Cr4GeSiC2 (#187) by r2SCAN meta-GGA → ρλ figure of merit along the worst transport axis 22.7 ×10⁻¹⁶ Ω m², transport spin polarization Pt -31 %
FeIn2TeSe3 (#1) by r²SCAN+rVV10 → electron effective mass along [011] 1.2 m0, me* at 16° from the (100) plane normal 2.1 m0, effective electron mass at 12° to the [1−11] direction 18 m0